As_2O≡Ga• centre near the interface of Al2O3 on cation-terminated In0.5Ga0.5As(001), 0.5 Å into the In0.5Ga0.5As from interface 1, the upper cation-terminated (001) face of In0.5Ga0.5As against Al2O3, total charge 0, reaction: among the atoms of Ga• + NH3, a step that breaks N-H and forms Ga-H and Al-O
functional: HSE06 + transition-state theory with a kT/h prefactor
remark: one path at one site in one model; a more direct path may be much lower; an end point may not be fully relaxed; not checked against measurements
log10 of the zero-point-corrected forward rate per second (at 125 °C): -7.0
log10 of the zero-point-corrected forward rate per second (at 400 °C): 1.3

Ge dangling bond with mixed back-bonding (two Si, one Ge) near SiO2-covered relaxed Si0.5Ge0.5(001), 0.5 Å into the Si0.5Ge0.5 from interface 2, total charge 0, reaction: Ge-H + HF → Ge-F + H2
functional: r2SCAN+rVV10 + transition-state theory with a kT/h prefactor
remark: one path at one site in one model; not checked against measurements
log10 of the zero-point-corrected forward rate per second (at 125 °C): -3.8
log10 of the zero-point-corrected forward rate per second (at 400 °C): 3.3

Ge dangling bond with three Ge back-bonds in the near-interface region of Ge(001) covered by GeO2, 0.9 Å into the Ge from interface 1, total charge 0, reaction: Ge-H + NH3 → Ge-NH2 + H2
functional: r2SCAN+rVV10 + transition-state theory with a kT/h prefactor
remark: one path at one site in one model; a route with other bond changes is lower; an end point may not be fully relaxed; not checked against measurements
log10 of the zero-point-corrected forward rate per second (at 125 °C): -7.7
log10 of the zero-point-corrected forward rate per second (at 400 °C): 0.9
log10 of the zero-point-corrected reverse rate per second (at 125 °C): -6.9
log10 of the zero-point-corrected reverse rate per second (at 400 °C): 1.4

a Si dangling bond (backed by three Si) near the interface of HfSiO4 on Si(001), 0.5 Å into the Si from interface 2, the lower (001) face of Si against HfSiO4, total charge -1, reaction: Si-H + H in a bond of the channel → bare Si + H2
functional: HISS + transition-state theory with a kT/h prefactor
remark: one path at one site in one model; the bonds that change differ from those named; the same calculation in HSE06 missed its lab check
log10 of the zero-point-corrected forward rate per second (at 125 °C): -5.4
log10 of the zero-point-corrected forward rate per second (at 400 °C): 2.3
log10 of the zero-point-corrected reverse rate per second (at 125 °C): -0.4
log10 of the zero-point-corrected reverse rate per second (at 400 °C): 5.3

regular aluminum–oxygen bond near the interface of amorphous Al2O3 on monolayer WSe2, 1.8 Å into the amorphous Al2O3 from interface 1, total charge 0, reaction: among the atoms of Al-O + H2, a step that breaks Al-O and H-H and forms Al-H, Al-O and O-H
functional: RPBE + transition-state theory with a kT/h prefactor
remark: one path at one site in one model; a more direct path may be much lower; not checked against measurements
log10 of the zero-point-corrected forward rate per second (at 125 °C): -2.9
log10 of the zero-point-corrected forward rate per second (at 400 °C): 3.8
log10 of the zero-point-corrected reverse rate per second (at 125 °C): 2.9
log10 of the zero-point-corrected reverse rate per second (at 400 °C): 7.2

O vacancy close to the Si(110)/SiO2 interface, 5.0 Å into the amorphous SiO2 from interface 1, total charge 0, reaction: Si-Si + a free H atom → Si• + H-Si, or a bridge of H
functional: r2SCAN+rVV10 + transition-state theory with a kT/h prefactor
remark: one path at one site in one model; not checked against measurements
log10 of the zero-point-corrected forward rate per second (at 125 °C): -0.5
log10 of the zero-point-corrected forward rate per second (at 400 °C): 5.2
log10 of the zero-point-corrected reverse rate per second (at 125 °C): -16.6
log10 of the zero-point-corrected reverse rate per second (at 400 °C): -4.3

O vacancy near the interface of orthorhombic Hf0.5Zr0.5O2(100) on amorphous Al2O3, 2.3 Å into the amorphous Al2O3 from interface 1, total charge +1, reaction: H in the O vacancy → the vacancy + H on a nearby anion
functional: HISS + transition-state theory with a kT/h prefactor
remark: one path at one site in one model; not checked against measurements
log10 of the zero-point-corrected forward rate per second (at 125 °C): -33.0
log10 of the zero-point-corrected forward rate per second (at 400 °C): -14.0

an O vacancy near the interface of HfO2 on GaN(0001), 2.5 Å into the amorphous HfO2 from interface 1, the Ga face, (0001), of GaN against HfO2, total charge +1, reaction: H in the O vacancy → the vacancy + H on a nearby anion
functional: r2SCAN + transition-state theory with a kT/h prefactor
remark: one path at one site in one model; not checked against measurements
log10 of the zero-point-corrected forward rate per second (at 125 °C): -16.0
log10 of the zero-point-corrected forward rate per second (at 400 °C): -4.0